Computed values

Task: estimate the DFT-HSE06 result for the Cd<sub>Zn</sub> defect in Mn<sub>4</sub>N<sub>3</sub>Zn in No. 194 (25% Cd-doped).
Answer: net spin magnetization integrated over the cell 63.55 μB and maximum local spin moment 3.934 μB

Q: What does DFT-r2SCAN give for the Pd<sub>Li</sub> defect in hexagonal lithium manganese borate (site fraction 1/6) (remark: not the ground state)?
A: The net spin magnetization integrated over the cell is 29 μB and the maximum local spin moment is 4.305 μB.

Task: estimate the DFT-r2SCAN result for the Va<sub>Hf</sub><sup>0</sup> defect (site 2 of 2) in Hf<sub>2</sub>O<sub>9</sub>Pb<sub>3</sub>Sn in No. 156 (30 atoms per supercell) (remark: doubtful: the moment doesn't fit the electron count, so bands are partly filled on this k-mesh).
Answer: net spin magnetization integrated over the cell 2.875 μB and maximum local spin moment 0.813 μB

Task: estimate the r²SCAN+rVV10 result for the Ti<sub>Fe</sub> defect in Ac<sub>2</sub>FeN<sub>3</sub> in No. 71 (site fraction 1/6) (remark: doubtful: the moment doesn't fit the electron count, so bands are partly filled on this k-mesh).
Answer: net spin magnetization integrated over the cell 2.444 μB and maximum local spin moment 2.591 μB

Task: estimate the DFT-PBEsol result for the Co<sub>V</sub> defect in L10 RhV (site fraction 1/16) (remark: doubtful).
Answer: net spin magnetization integrated over the cell 1.089 μB

Q: What does DFT-PBEsol give for the I<sub>S</sub> defect in Cs<sub>4</sub>SSe in No. 166 (site fraction 1/4) (remark: doubtful: the moment doesn't fit the electron count, so bands are partly filled on this k-mesh)?
A: The net spin magnetization integrated over the cell is 0.750 μB and the maximum local spin moment is 0.004 μB.

Q: What does r²SCAN+D3(BJ) give for the Va<sub>K</sub><sup>0</sup> defect in Br<sub>2</sub>IK in No. 166 (28 atoms per supercell) (remark: doubtful: the moment doesn't fit the electron count, so bands are partly filled on this k-mesh)?
A: The net spin magnetization integrated over the cell is 0.782 μB and the maximum local spin moment is 0.055 μB.

Task: estimate the PBEsol+SOC result for Gd substituting for Lu in fergusonite LuNbO4 in C2/c (1 in 4).
Answer: net spin magnetization integrated over the cell 6.954 μB, maximum local spin moment 6.738 μB and largest orbital moment magnitude on any atom 0.015 μB

Task: estimate the DFT-PBEsol result for a neutral Ti-on-Zn antisite in Zn2TiO4 in Fd-3m (28-atom cell).
Answer: net spin magnetization integrated over the cell 2 μB and maximum local spin moment 0.859 μB

Task: estimate the PBEsol+D3(BJ) result for Ba substituting for K in KBrF4 in I4/mcm (1 in 4).
Answer: net spin magnetization integrated over the cell 1 μB and maximum local spin moment 0.260 μB

Task: estimate the DFT-r2SCAN result for the Gd<sub>Ta</sub> defect (site 1 of 2) in β-bismuth tantalate (site fraction 1/4).
Answer: net spin magnetization integrated over the cell 7 μB and maximum local spin moment 6.885 μB

Task: estimate the DFT-PBEsol result for the Cu<sub>i</sub><sup>0</sup> defect in CuNa<sub>5</sub>O<sub>2</sub>Te in No. 123 (36 atoms per supercell).
Answer: net spin magnetization integrated over the cell 0.991 μB and maximum local spin moment 0.286 μB

Q: What does DFT (LDA) give for the Ga<sub>C</sub> defect in CO<sub>4</sub>Si in No. 4 (site fraction 1/4)?
A: The net spin magnetization integrated over the cell is 1 μB and the maximum local spin moment is 0.287 μB.

Task: estimate the DFT-r2SCAN result for the Na<sub>Ba</sub> defect in scheelite-type barium tungstate (site fraction 1/8).
Answer: net spin magnetization integrated over the cell 1 μB and maximum local spin moment 0.069 μB

Q: What does DFT-r2SCAN give for the Mo<sub>Cd</sub> defect in As<sub>4</sub>Cd<sub>2</sub>Ge in No. 62 (site fraction 1/8)?
A: The net spin magnetization integrated over the cell is 2 μB and the maximum local spin moment is 1.471 μB.

Q: What does DFT-HSE06 give for the Pb<sub>i</sub><sup>0</sup> defect in CoO<sub>6</sub>PbRu in No. 149 (27 atoms per supercell)?
A: The net spin magnetization integrated over the cell is 7 μB and the maximum local spin moment is 1.575 μB.

Q: What does DFT-r2SCAN give for the C<sub>N</sub> defect (site 3 of 3) in AlMg<sub>2</sub>N<sub>4</sub>Ta in No. 31 (site fraction 1/16)?
A: The net spin magnetization integrated over the cell is 1 μB and the maximum local spin moment is 0.454 μB.

Q: What does DFT-PBEsol give for a neutral P vacancy (site 5 of 7) in Ga4B3P7 in Cm (42-atom cell) (remark: doubtful: the moment doesn't fit the electron count, so bands are partly filled on this k-mesh)?
A: The net spin magnetization integrated over the cell is 0.717 μB and the maximum local spin moment is 0.224 μB.

Q: What does r²SCAN+D3(BJ) give for the Ag<sub>Sr</sub> defect in CaSe<sub>4</sub>Sr<sub>3</sub> in No. 221 (site fraction 1/12)?
A: The net spin magnetization integrated over the cell is 1 μB and the maximum local spin moment is 0.175 μB.

Task: estimate the r²SCAN+rVV10 result for the Ru<sub>Ag</sub> defect in chalcopyrite silver aluminum telluride (site fraction 1/8).
Answer: net spin magnetization integrated over the cell 3 μB and maximum local spin moment 2.107 μB

Task: estimate the r²SCAN+D3(BJ)-ATM result for the Va<sub>O</sub><sup>0</sup> defect (3-fold site) in calcium titanate in No. 74 (40 atoms per supercell) (remark: doubtful: the moment doesn't fit the electron count, so bands are partly filled on this k-mesh).
Answer: net spin magnetization integrated over the cell 1.556 μB and maximum local spin moment 0.112 μB

Task: estimate the r²SCAN+D3(BJ)-ATM result for the Ta<sub>Ca</sub> defect in cubic antiperovskite Ca<sub>3</sub>GeO in No. 221 (site fraction 1/24).
Answer: net spin magnetization integrated over the cell 3.071 μB and maximum local spin moment 1.379 μB

Task: estimate the PBEsol+D3(BJ) result for the Ca<sub>Sn</sub><sup>0</sup> defect in CaN<sub>2</sub>Sn in No. 166 (28 atoms per supercell) (remark: doubtful: the moment doesn't fit the electron count, so bands are partly filled on this k-mesh).
Answer: net spin magnetization integrated over the cell 0.743 μB and maximum local spin moment 0.084 μB

Task: estimate the PBEsol+D3 result for the Va<sub>Zn</sub><sup>0</sup> defect (site 1 of 6) in MgO<sub>7</sub>Zn<sub>6</sub> in No. 160 (42 atoms per supercell) (remark: doubtful: the moment doesn't fit the electron count, so bands are partly filled on this k-mesh).
Answer: net spin magnetization integrated over the cell 1.881 μB and maximum local spin moment 0.373 μB